Computed values

Cd<sub>2</sub>InSc<sub>3</sub> (P4/mmm, tetragonal) (+2.4% biaxial strain in the (100) plane, other dimensions held) was studied in PET-OMat-S (machine-learned potential), where its E<sub>strain</sub> equals 10.57 meV atom⁻¹ and its half-trace of the in-plane stress tensor (compression negative) equals 2.987 GPa.